DFT results

Calculations on an In atom (bonded to 6 O; 3.86 Å from the defect) at an O vacancy (charge +2; the missing O was bonded to 1 In and 2 Ga; nearest metals In at 2.1 Å, Ga at 2.2 Å, Ga at 2.4 Å, Ga at 3.0 Å and Ga at 3.7 Å) in amorphous In-Ga oxide (In:Ga = 1:2) with HSE06 on r2SCAN geometries (remark: such values missed their lab check, which had only other elements; a learned potential made the glass; includes a lasting rearrangement of the glass) yield an indium-115 quadrupolar coupling C_Q of -161 MHz. With HSE06 on r2SCAN geometries, we obtain for an In atom (bonded to 6 O; 3.92 Å from the defect) at interstitial H (charge +1; as a hydroxyl; nearest metals Ga at 2.4 Å, Ga at 2.6 Å, In at 2.7 Å, Ga at 2.8 Å and Ga at 3.0 Å) in amorphous In-Ga-Zn-O (In:Ga:Zn = 2:3:1) (remark: such values missed their lab check, which had only other elements; a learned potential made the glass) an indium-115 quadrupolar coupling C_Q of -199 MHz. Calculations on an In atom (bonded to 6 O at 2.07 to 2.34 Å) in amorphous In-Ga-Zn-O (In:Ga:Zn = 1:3:2) (non-defective cell, melt-quench realization 6) with r2SCAN (remark: such values missed their lab check, which had only other elements; a learned potential made the glass) yield an indium-115 quadrupolar coupling C_Q of 177 MHz and a quadrupolar asymmetry parameter ηQ of 0.84. With LAK on r2SCAN geometries, we obtain for an In atom (neighbours O at 2.05, 2.12, 2.14, 2.27 and 2.45 Å; H at 1.87 Å; nearest metal Zn at 3.25 Å; 1.87 Å from the defect) at an O vacancy holding two H (charge +2; as one H on metal and a hydroxyl; the missing O was bonded to 4 In; nearest metals In at 1.9 Å, In at 2.0 Å, In at 2.4 Å, In at 2.6 Å and In at 3.3 Å) in In-Zn-O in the amorphous phase (In:Zn at. ratio 2:1) (remark: such values missed their lab check, which had only other elements; a learned potential made the glass; includes a lasting rearrangement of the glass) an indium-115 quadrupolar coupling C_Q of -219 MHz and a quadrupolar asymmetry parameter ηQ of 0.41. With HSE06 on r2SCAN geometries, we obtain for an In atom (bonded to 5 O and 1 H; to 6 O without the defect; 1.93 Å from the defect) at an O vacancy holding two H (charge 0; as two H on metals; the missing O was bonded to 1 In and 2 Ga; nearest metals Ga at 1.6 Å, Ga at 2.1 Å, In at 2.4 Å, Ga at 3.2 Å and Ga at 3.6 Å) in amorphous In-Ga oxide (In:Ga = 1:5) (remark: such values missed their lab check, which had only other elements; a learned potential made the glass; the sign means little, as η is near 1) an indium-115 quadrupolar coupling C_Q of -211 MHz. With r2SCAN, we obtain for an In atom (bonded to 6 O at 2.08 to 2.32 Å) (the highest in coupling of 3 such) in amorphous In-Ga-Zn-O (In:Ga:Zn = 3:1:1) (non-defective cell, melt-quench realization 5) (remark: such values missed their lab check, which had only other elements; a learned potential made the glass) an indium-115 quadrupolar coupling C_Q of 152 MHz and a quadrupolar asymmetry parameter ηQ of 0.68. With HSE06 on r2SCAN geometries, we obtain for an In atom (bonded to 5 O; 3.89 Å from the defect) at an O vacancy with one H 2.1 Å away (charge -1; as H on metal; the missing O was bonded to 3 In; the metals nearest to the vacant site are In at 1.7 Å, In at 1.8 Å, In at 2.2 Å, In at 3.6 Å and In at 3.9 Å) in In-Zn-O in the amorphous phase (In:Zn at. ratio 5:1) (remark: such values missed their lab check, which had only other elements; a learned potential made the glass; the structure isn't a minimum in HSE06; metals trap two of the electrons, and in HSE06 such forms are almost never as stable as charge +1) an indium-115 quadrupolar coupling C_Q of -187 MHz. Calculations on an In atom (bonded to 6 O at 2.13 to 2.36 Å) in amorphous In-Ga-Zn-O (In:Ga:Zn = 10:1:1) (non-defective cell, melt-quench realization 5) with r2SCAN (remark: such values missed their lab check, which had only other elements; a learned potential made the glass) yield an indium-115 quadrupolar coupling C_Q of -135 MHz and a quadrupolar asymmetry parameter ηQ of 0.36. Calculations on an In atom (bonded to 6 O at 2.03 to 2.28 Å) in In-Ga-O in the amorphous phase (In:Ga at. ratio 2:1) (non-defective cell, melt-quench realization 8) with r2SCAN (remark: such values missed their lab check, which had only other elements; a learned potential made the glass) yield an indium-115 quadrupolar coupling C_Q of -241 MHz and a quadrupolar asymmetry parameter ηQ of 0.62. With r2SCAN, we obtain for an In atom (bonded to 6 O at 2.09 to 2.36 Å) in amorphous In-Ga-Zn-O (In:Ga:Zn = 2:1:3) (non-defective cell, melt-quench realization 5) (remark: such values missed their lab check, which had only other elements; a learned potential made the glass) an indium-115 quadrupolar coupling C_Q of -207 MHz and a quadrupolar asymmetry parameter ηQ of 0.11. With r2SCAN, we obtain for an In atom (bonded to 5 O; 3.71 Å from the defect) at interstitial H (charge -1; as H on metal; nearest metals In at 1.8 Å, In at 2.1 Å, In at 2.8 Å, In at 2.9 Å and In at 3.5 Å) in In-Ga-O in the amorphous phase (In:Ga at. ratio 3:1) (remark: such values missed their lab check, which had only other elements; a learned potential made the glass; usually not the lowest form at this charge) an indium-115 quadrupolar coupling C_Q of -115 MHz and a quadrupolar asymmetry parameter ηQ of 0.38. Calculations on an In atom (bonded to 5 O; 3.80 Å from the defect) at two interstitial H from a split H2 (charge 0; as one H on metal and a hydroxyl; the metals nearest to either H are Zn at 1.7 Å, Zn at 2.0 Å, In at 2.5 Å, In at 2.6 Å and In at 2.6 Å) in amorphous In-Ga-Zn-O (In:Ga:Zn = 5:1:3) with HSE06 on r2SCAN geometries (remark: such values missed their lab check, which had only other elements; a learned potential made the glass; the sign means little, as η is near 1) yield an indium-115 quadrupolar coupling C_Q of -165 MHz. With HSE06 on r2SCAN geometries, we obtain for an In atom (bonded to 5 O; 3.36 Å from the defect) at interstitial H (charge -1; as a hydroxyl; nearest metals Zn at 2.5 Å, In at 2.7 Å, In at 2.8 Å, In at 3.0 Å and Zn at 3.1 Å) in amorphous In-Ga-Zn-O (In:Ga:Zn = 2:1:2) (remark: such values missed their lab check, which had only other elements; a learned potential made the glass; metals trap two of the electrons, and in HSE06 such forms are almost never as stable as charge +1; includes a lasting rearrangement of the glass) an indium-115 quadrupolar coupling C_Q of -73 MHz. With LAK on r2SCAN geometries, we obtain for an In atom (bonded to 5 O; to 6 O without the defect; 3.39 Å from the defect) at interstitial H (charge +1; as a hydroxyl; nearest metals In at 2.6 Å, Zn at 2.7 Å, In at 2.8 Å, In at 2.8 Å and Ga at 2.9 Å) in amorphous In-Ga-Zn-O (In:Ga:Zn = 5:1:6) (remark: such values missed their lab check, which had only other elements; a learned potential made the glass) an indium-115 quadrupolar coupling C_Q of 213 MHz. Calculations on an In atom (bonded to 5 O at 2.05 to 2.17 Å) in In2O3 in the amorphous phase (non-defective cell, melt-quench realization 6) with HSE06 on r2SCAN geometries (remark: such values missed their lab check, which had only other elements; a learned potential made the glass) yield an indium-115 quadrupolar coupling C_Q of -227 MHz. With HSE06 on r2SCAN geometries, we obtain for an In atom (bonded to 5 O at 2.06 to 2.18 Å) in amorphous In-Ga-Zn-O (In:Ga:Zn = 1:3:6) (non-defective cell, melt-quench realization 7) (remark: such values missed their lab check, which had only other elements; a learned potential made the glass; the sign means little, as η is near 1) an indium-115 quadrupolar coupling C_Q of -88 MHz. With r2SCAN, we obtain for an In atom (bonded to 5 O; 3.56 Å from the defect) at an O vacancy (charge +2; the missing O was bonded to 4 In; nearest metals In at 2.2 Å, In at 2.4 Å, In at 2.5 Å, In at 2.7 Å and In at 3.6 Å) in amorphous In-Ga-Zn-O (In:Ga:Zn = 4:1:1) (remark: such values missed their lab check, which had only other elements; a learned potential made the glass) an indium-115 quadrupolar coupling C_Q of 145 MHz and a quadrupolar asymmetry parameter ηQ of 0.33. Calculations on an In atom (bonded to 4 O at 2.03 to 2.10 Å) in amorphous In-Zn oxide (In:Zn = 1:5) (defect-free, quenched sample 6) with r2SCAN (remark: such values missed their lab check, which had only other elements; a learned potential made the glass) yield an indium-115 quadrupolar coupling C_Q of 251 MHz and a quadrupolar asymmetry parameter ηQ of 0.68. Calculations on an In atom (bonded to 5 O at 2.09 to 2.32 Å) in In-Zn-O in the amorphous phase (In:Zn at. ratio 1:1) (non-defective cell, melt-quench realization 5) with HSE06 on r2SCAN geometries (remark: such values missed their lab check, which had only other elements; a learned potential made the glass) yield an indium-115 quadrupolar coupling C_Q of -214 MHz. With r2SCAN, we obtain for an In atom (bonded to 6 O at 2.11 to 2.28 Å) (the lower in coupling of 2 such) in amorphous In-Ga-Zn-O (In:Ga:Zn = 3:2:1) (non-defective cell, melt-quench realization 5) (remark: such values missed their lab check, which had only other elements; a learned potential made the glass) an indium-115 quadrupolar coupling C_Q of 83 MHz and a quadrupolar asymmetry parameter ηQ of 0.71. Calculations on an In atom (bonded to 5 O; to 6 O without the defect; 1.98 Å from the defect) at an O vacancy (charge 0; the missing O was bonded to 3 In and 1 Ga; nearest metals In at 1.7 Å, In at 2.0 Å, In at 2.4 Å, Ga at 2.4 Å and Ga at 3.4 Å) in In-Ga-O in the amorphous phase (In:Ga at. ratio 1:1) with LAK on r2SCAN geometries (remark: such values missed their lab check, which had only other elements; a learned potential made the glass) yield an indium-115 quadrupolar coupling C_Q of -168 MHz. Calculations on an In atom (with a share of the trapped electrons; neighbours O at 2.18, 2.21, 2.22 and 2.35 Å; nearest metal Zn at 2.65 Å; 1.7 Å from the defect) at an O vacancy (charge 0; the missing O was bonded to 2 In and 2 Zn; nearest metals In at 1.7 Å, Zn at 2.1 Å, Zn at 2.4 Å, In at 2.6 Å and Zn at 3.2 Å) in In-Zn-O in the amorphous phase (In:Zn at. ratio 1:2) with LAK on r2SCAN geometries (remark: such values missed their lab check, which had only other elements; a learned potential made the glass; it may ionize in a larger cell) yield an indium-115 quadrupolar coupling C_Q of -129 MHz and a quadrupolar asymmetry parameter ηQ of 0.68. With HSE06 on r2SCAN geometries, we obtain for an In atom (bonded to 5 O; 3.36 Å from the defect) at an O vacancy (charge +2; the missing O was bonded to 2 Ga and 2 Zn; nearest metals Ga at 1.7 Å, Zn at 2.1 Å, Ga at 2.5 Å, Zn at 2.7 Å and Ga at 3.1 Å) in a-InGaZnO4 at a low density of 4.75 g/cm³ (remark: such values missed their lab check, which had only other elements; a learned potential made the glass; includes a lasting rearrangement of the glass) an indium-115 quadrupolar coupling C_Q of -442 MHz. Calculations on an In atom (bonded to 5 O and 1 H; to 5 O without the defect; 1.97 Å from the defect) at interstitial H (charge -1; as H on metal; nearest metals Zn at 1.7 Å, In at 2.0 Å, In at 2.8 Å, Zn at 3.1 Å and Ga at 3.4 Å) in amorphous In-Ga-Zn-O (In:Ga:Zn = 1:1:2) with HSE06 on r2SCAN geometries (remark: such values missed their lab check, which had only other elements; a learned potential made the glass; usually not the lowest form at this charge) yield an indium-115 quadrupolar coupling C_Q of 204 MHz.